a-Al2O3 with OH coverage of 7.2 nm⁻², C atom (in C12H33HfN4; bonded to 3 H and N; one of 4 alike) of reacted Hf(NEtMe)4 (turned into C12H33HfN4 (with H from the slab, on O)), coverage = 0.45/nm2 / HSE06 ΔSCF on r²SCAN+rVV10 geometries (remark: not checked against measurements; one small patch, and a learned potential made the glass; the surface is metastable, as it has a lower form; other products may be lower) / C 1s CLS referenced to C bonded to 3 H and N in free Hf(NMeEt)4, average of 4 like atoms: -0.15 eV
bare Mo(110), C atom (bonded to 3 C and Ru) of intact adsorbed Ru(EtCp)2, coverage 0.89 per nm² / r²SCAN ΔSCF on r²SCAN+rVV10 geometries (remark: not checked against measurements; partly dissociated, with a bond stretched by over 18%) / core-level C 1s binding-energy shift (relative to C bonded to 3 C and Ru in gaseous Ru(EtCp)2, after adding the adsorbate-free surface's work function): -0.48 eV / initial-state part of the C 1s shift (relative to C bonded to 3 C and Ru in gaseous Ru(EtCp)2, after adding the adsorbate-free surface's work function): 1.63 eV / final-state (screening) part of the C 1s shift (relative to C bonded to 3 C and Ru in gaseous Ru(EtCp)2, after adding the adsorbate-free surface's work function): -2.11 eV
fluorinated m-HfO2(-111) slab with 18.3 F atoms per nm² of surface, C atom (bonded to 3 H and S) of intact adsorbed MeSH, coverage = 0.76/nm2 / r²SCAN ΔSCF on r²SCAN+rVV10 geometries (remark: not checked against measurements; the surface is metastable, as it has a lower form; a bond of the surface opens) / core-level C 1s binding-energy shift (relative to C bonded to 3 H and S in gaseous MeSH): -0.06 eV / initial-state part of the C 1s shift (relative to C bonded to 3 H and S in gaseous MeSH): 1.17 eV / final-state (screening) part of the C 1s shift (relative to C bonded to 3 H and S in gaseous MeSH): -1.23 eV
NH2- and NH-covered beta-phase Si3N4(0001) (6.0 and 6.0 per nm², respectively), C atom (in a molecule with no bond to the surface; bonded to 3 H and N; one of 4 alike) of intact adsorbed W(NtBu)2(NMe2)2, coverage = 0.67/nm2 / r²SCAN ΔSCF on r²SCAN+rVV10 geometries (remark: not checked against measurements) / shift in C 1s binding energy relative to C bonded to 3 H and N in gaseous BTBMW: -0.91 eV / initial-state part of the C 1s shift (relative to C bonded to 3 H and N in gaseous W(NtBu)2(NMe2)2): -0.05 eV / final-state (screening) part of the C 1s shift (relative to C bonded to 3 H and N in gaseous W(NtBu)2(NMe2)2): -0.86 eV
α-cristobalite SiO2(101) slab with single (Q3) silanols at a coverage of 4.9 nm⁻², C atom (in C6H16O4V; bonded to H, O and 2 C; one of 2 alike) of the adsorbed product of the step O-VO(OiPr)2* + H2O → O-V(OH)2(OiPr)2* (earlier: VO(OiPr)3 binds at O-H and loses OiPr as iPrOH), coverage = 0.61/nm2 / PBEsol ΔSCF on r²SCAN+rVV10 geometries (remark: not checked against measurements; the product may have lower forms) / core-level C 1s binding-energy shift (relative to C bonded to H, O and 2 C in gaseous VO(OiPr)3): 0.02 eV
SnO2(110) (rutile), hydroxylated, with 4.7 terminal OH/nm² and 4.7 bridging OH/nm², C atom (in C2H5O; bonded to 3 H and C) of the adsorbed product of the step OH* + EtOH → OEt* + H2O, coverage = 0.78/nm2 / HSE06 ΔSCF on r²SCAN+rVV10 geometries (remark: not checked against measurements; the product may have lower forms) / ΔEB(C 1s) vs. CH3CH2OH(g) (C atom bonded to 3 H atoms and to C): -0.91 eV
Ru(0001) surface with a monolayer of hydrogen adsorbed at fcc hollow sites, C atom (in C8H22N2Si; bonded to 3 C and N; C-C 1.52 to 1.53 Å, C-N 1.54 Å) of reacted SiH2(NHtBu)2 (turned into C8H23N2Si (with H from the slab, on Ru)), coverage = 0.63/nm2 / RPBE ΔSCF on r²SCAN+rVV10 geometries (remark: not checked against measurements; other products may be lower; the hole is probably overscreened in this small cell; a charge-transfer final state, so the main line may lie higher) / core-level C 1s binding-energy shift (relative to C bonded to N and 3 C in gaseous SiH2(NHtBu)2, after adding the adsorbate-free surface's work function): 0.74 eV
fluorinated anatase TiO2 (101) with 5.2 terminal F per nm² plus 5.2 bridging F per nm², C atom (bonded to H and 2 O) of intact adsorbed HCOOH, coverage = 0.86/nm2 / r²SCAN ΔSCF on r²SCAN+rVV10 geometries (remark: not checked against measurements; less sure, as electrons probably drifted into a level that the hole pulls down) / C 1s BE relative to that of C coordinated to H and 2 O in HCOOH vapor: 0.35 eV / final-state relaxation contribution to the C 1s core-level binding-energy shift vs. gaseous HCOOH (C bonded to H and 2 O): -1.96 eV
nitrogen-containing SiO2 on the ±(0001) surfaces of 4H-SiC, C atom (bonded to 1 O at 1.42 Å and 3 Si at 1.89 to 1.95 Å; 3.2 Å from the defect's centre; 0.8 Å into the 4H-SiC from the interface at the C face (000-1) of 4H-SiC) at interstitial H (charge +1; 0.2 Å into the amorphous SiO2 from the interface at the C face (000-1) of 4H-SiC) in a stack / HSE06 ΔSCF (remark: atoms' shifts narrowly missed their lab check; one small model of the interface) / EB(C 1s) − ⟨EB⟩(C 1s inside defect-free 4H-SiC): 2.89 eV
bare TiN(100) surface, C atom (in C4H10AlO; bonded to 3 H and C; one of 2 alike) of the adsorbed product of the step AlMe2(OiPr) → AlMe(OiPr)* + Me*, coverage = 0.86/nm2 / r²SCAN ΔSCF on r²SCAN+rVV10 geometries (remark: not checked against measurements; the program warned about the relaxation's electronic state; the product may have lower forms; the hole is probably overscreened in this small cell; a charge-transfer final state, so the main line may lie higher) / core-level C 1s binding-energy shift (relative to C bonded to 3 H and C in gaseous AlMe2(OiPr), after adding the adsorbate-free surface's work function): -1.18 eV / final-state (screening) part of the C 1s shift (relative to C bonded to 3 H and C in gaseous AlMe2(OiPr), after adding the adsorbate-free surface's work function): -1.44 eV
h-boron nitride, C_{B}–Va_{N} pair, at the measured lattice, charge 0, atom: C with 2 N at 1.38 Å, part of the defect / PBEsol ΔSCF on r²SCAN geometries (remark: such values missed their lab check) / C 1s core-level shift with respect to C_N in the -1 charge state: 5.41 eV
bare Cu(111), C atom (bonded to 2 H and 2 C; one of 2 alike) of intact adsorbed BuOH, coverage 1.14 per nm² / r²SCAN ΔSCF on r²SCAN+rVV10 geometries (remark: not checked against measurements; the hole is probably overscreened in this small cell) / core-level C 1s binding-energy shift (relative to C bonded to 2 H and 2 C in gaseous BuOH, a mean over 2 such atoms, after adding the adsorbate-free surface's work function): -0.77 eV / final-state (screening) part of the C 1s shift (relative to C bonded to 2 H and 2 C in gaseous BuOH, a mean over 2 such atoms, after adding the adsorbate-free surface's work function): -1.87 eV
hydroxylated monoclinic ZrO2(-111) surface (4.5 bridging OH/nm²), C atom (bonded to 3 H and C) of intact adsorbed SiMe3(OEt), coverage = 0.75/nm2 / HSE06 ΔSCF on r²SCAN+rVV10 geometries (remark: not checked against measurements; a bond of the surface opens) / core-level C 1s binding-energy shift (relative to C bonded to 3 H and C in gaseous SiMe3(OEt)): -0.22 eV
bare Co(0001), C atom (bonded to H and 2 N; C-N 1.33 to 1.35 Å) of intact adsorbed 1,2,4-triazole, coverage 1.19 per nm² / RPBE ΔSCF on r²SCAN+rVV10 geometries (remark: not checked against measurements) / core-level C 1s binding-energy shift (relative to C bonded to H and 2 N in gaseous triazole, 1.32 and 1.36 Å from its heavy neighbours, after adding the adsorbate-free surface's work function): -1.47 eV
4H-silicon carbide, Tc_{Si} center, 4H polytype, charge -1, on the Si site with 4 C at 1.89 to 1.90 Å, atom: C with 3 Si at 1.83 Å and 1 Tc at 2.03 Å, 2.0 Å from the defect / HSE06 ΔSCF on r²SCAN geometries (remark: such values missed their lab check) / C 1s core-level shift relative to the same site in the perfect crystal: -1.06 eV / C 1s core-level binding energy shift relative to the average over C sites in the perfect crystal: -1.08 eV
bare CoSi2(111), ending in a Si-Co-Si trilayer, C atom (bonded to H and 2 C; one of 5 alike) of intact adsorbed aniline, coverage 0.91 per nm² / PBEsol ΔSCF on r²SCAN+rVV10 geometries (remark: not checked against measurements) / core-level C 1s binding-energy shift (relative to C bonded to H and 2 C in gaseous aniline, a mean over 5 such atoms, after adding the adsorbate-free surface's work function): -0.29 eV
bare GaAs(110) surface, C atom (in C2H6Al; bonded to 3 H and Al; C-Al 1.95 Å) of the adsorbed product of the step AlMe3 → AlMe2* + Me*, coverage = 0.74/nm2 / PBEsol ΔSCF on r²SCAN+rVV10 geometries (remark: not checked against measurements; the product may have lower forms) / C 1s core-electron binding energy shift (ΔCEBE) relative to C attached to 3 H and Al in an isolated Al(CH3)3 molecule: -1.17 eV
hydroxylated hexagonal La2O3(0001), with 10.0 OH per nm², C atom (in C3H7AlO; bonded to H, O and 2 C) of the adsorbed product of the step O-H* + O-AlMe(OiPr)* → (O)2Al(OiPr)* + CH4 (earlier: AlMe2(OiPr) monomer binds at O-H and loses Me as CH4), coverage 0.83 per nm² / PBEsol ΔSCF on r²SCAN+rVV10 geometries (remark: not checked against measurements; one of several forms of this termination; the surface is metastable, as it has a lower form; the product may have lower forms; a little less sure, as it converged slowly) / C 1s core-level shift with respect to C bound to H, O and 2 C in gas-phase dimethylaluminum isopropoxide: -1.40 eV
distorted, bare (100) slab of cubic TaN, C atom (bonded to F and 2 C) of intact adsorbed hexafluorobutadiene, coverage = 0.65/nm2 / r²SCAN ΔSCF on r²SCAN+rVV10 geometries (remark: not checked against measurements; the thin slab distorts; the surface is metastable, as it has a lower form; the slab is probably too thin, so it may be 0.4 eV off; at best metastable, as a reacted form is lower) / core-level C 1s binding-energy shift (relative to C bonded to 2 C and F in gaseous C4F6, after adding the adsorbate-free surface's work function): -4.02 eV / initial-state part of the C 1s shift (relative to C bonded to 2 C and F in gaseous C4F6, after adding the adsorbate-free surface's work function): -0.35 eV / final-state (screening) part of the C 1s shift (relative to C bonded to 2 C and F in gaseous C4F6, after adding the adsorbate-free surface's work function): -3.67 eV
AlN(0001), with three F for every four top Al atoms, C atom (in C2H6Ga; bonded to 3 H and Ga, and to Al of the surface) of reacted GaMe3 (split into C2H6Ga (on Al and F) and CH3 (on Al)), coverage 1.00 per nm² / HSE06 ΔSCF on r²SCAN+rVV10 geometries (remark: not checked against measurements; the slab has an unscreened polarization field; other products may be lower) / ΔEB(C 1s) relative to gas-phase TMGa (C bound to 3 H and Ga): 0.95 eV
bare MgO(100) surface, C atom (bonded to 3 H and C; one of 4 alike) of intact adsorbed Hf(NEtMe)4, coverage = 0.71/nm2 / HSE06 ΔSCF on r²SCAN+rVV10 geometries (remark: not checked against measurements) / C 1s binding energy shift relative to C bonded to 3 H and one C in gas-phase Hf(NEtMe)4: -0.84 eV
adsorbate-free Pd(111), C atom (bonded to 2 H, O and C) of intact adsorbed EtOH, coverage = 0.95/nm2 / r²SCAN ΔSCF on r²SCAN+rVV10 geometries (remark: not checked against measurements) / core-level C 1s binding-energy shift (relative to C bonded to 2 H, O and C in gaseous EtOH, after adding the adsorbate-free surface's work function): -1.14 eV / initial-state part of the C 1s shift (relative to C bonded to 2 H, O and C in gaseous EtOH, after adding the adsorbate-free surface's work function): 1.28 eV / final-state (screening) part of the C 1s shift (relative to C bonded to 2 H, O and C in gaseous EtOH, after adding the adsorbate-free surface's work function): -2.42 eV
Ir(111), with a quarter layer of O in fcc hollows (2×2), C atom (bonded to 3 H and Si; one of 3 alike) of intact adsorbed SiMe3(NMe2), coverage 0.98 per nm² / PBEsol ΔSCF on r²SCAN+rVV10 geometries (remark: not checked against measurements; at best metastable, as a reacted form is lower) / core-level C 1s binding-energy shift (relative to C bonded to 3 H and Si in gaseous SiMe3(NMe2), after adding the adsorbate-free surface's work function): -0.15 eV
adsorbate-free W(110), C atom (in C2H5; bonded to 2 H and C, and to 3 W of the surface; one of 2 alike) of the adsorbed product of the step ZnEt* → Zn* + Et* (earlier: ZnEt2 dissociates at its bond to Et), coverage = 0.88/nm2 / RPBE ΔSCF on r²SCAN+rVV10 geometries (remark: not checked against measurements; the product may have lower forms) / ΔBE (C 1s, adsorbate-free surface WF added) vs. C bonded to 3 H and C in DEZn gas: -0.76 eV
bare Pt(111), C atom (in C6H5CoO; bonded to H, 2 C and Co; one of 5 alike) of the adsorbed product of the step CoCp(CO)2 → Co(C5H5)(CO)* + CO*, coverage 0.94 per nm² / PBEsol ΔSCF on r²SCAN+rVV10 geometries (remark: not checked against measurements; not fully relaxed in its magnetic state; the product may have lower forms) / core-level C 1s binding-energy shift (relative to C bonded to H, 2 C and Co in gaseous CoCp(CO)2, after adding the adsorbate-free surface's work function): -1.04 eV
bare GaN(10-10) surface, C atom (in C5H7O2; bonded to O and 2 C; one of 2 alike) of reacted acetylacetone (enol) (split into C5H7O2 (on Ga) and H (on N)), coverage = 1.01/nm2 / PBEsol ΔSCF on r²SCAN+rVV10 geometries (remark: not checked against measurements; other products may be lower; less sure, as electrons probably drifted into a level that the hole pulls down) / carbon 1s core-level binding-energy shift relative to C bonded to O and 2 C in gaseous Hacac, C-O 1.25 Å, C-C 1.43 to 1.50 Å: -1.02 eV
bare In0.5Ga0.5As(110) surface, C atom (bonded to 2 H, C and S) of intact adsorbed EtSH, coverage = 0.69/nm2 / r²SCAN ΔSCF on r²SCAN+rVV10 geometries (remark: not checked against measurements; the alloy is an ordered stand-in) / ΔEB(C 1s) vs. C bonded to 2 H, C and S in the free CH3CH2SH molecule: -1.00 eV / initial-state part of the C 1s shift (relative to C bonded to 2 H, C and S in gaseous EtSH): 0.94 eV / final-state (screening) part of the C 1s shift (relative to C bonded to 2 H, C and S in gaseous EtSH): -1.94 eV